First-principles data

RhInCa2O6 (space group P2_1/c, monoclinic) by r2SCAN meta-GGA → Bader volume averaged over Ca sites 11.4 Å³, Bader volume averaged over In sites 11.3 Å³, Bader volume averaged over Rh sites 10.1 Å³, Bader volume averaged over O sites 12.8 Å³
Au4La3Ca3 (space group Amm2, orthorhombic) by r2SCAN meta-GGA → unscreened plasma energy of the conduction electrons 2.21 eV, minimum unscreened ħω_p over polarizations 1.95 eV, energy of the lowest plasmon mode 3.48 eV, width of the transparency window above the plasmon 0.00 eV, localized surface plasmon resonance quality factor −ε1/ε2 at 633 nm 0.81, solar energy absorption of an opaque layer 35 %
GaZn6NiSr2 (space group R-3m, rhombohedral) by r2SCAN meta-GGA → unscreened plasma energy of the conduction electrons 3.09 eV, minimum unscreened ħω_p over polarizations 2.92 eV, energy of the lowest plasmon mode 11.44 eV, localized surface plasmon resonance quality factor −ε1/ε2 at 633 nm 0.19, solar energy absorption of an opaque layer 38 %, VLT (10 nm film) 24 %
NiCrCaP2 (space group I-4m2, tetragonal) by r2SCAN meta-GGA (remark: metallic, and in good metals electrons carry most of the heat) → bulk-to-shear modulus ratio 2.06, vl 5.39 km s⁻¹, transverse speed of sound 2.93 km s⁻¹, Debye sound velocity vD 3.26 km s⁻¹, T_Debye 383 K, glass limit of κ_lat 0.97 W m-1 K-1